formula, space group, case, method, surface energy per unit area [J m-2]
ZnUO4, Pbcn, (101) surface, r2SCAN, 0.86